Calculated properties

crystal, space group, functional, volume [Å³ per atom]
dipotassium tetraiodozincate, P21, r2SCAN+rVV10, 39.8
Mg6Pt5Ga intermetallic, Immm, r2SCAN, 15.8